Pb8Se3Te2S3 [P2/m, monoclinic]
functional: HSE
remark: doubtful: it includes the strain energy of another functional's geometry
mixing energy relative to Pb8Se3Te5 and Pb8Se3S5 in the P2/m structure: 34.86 meV per atom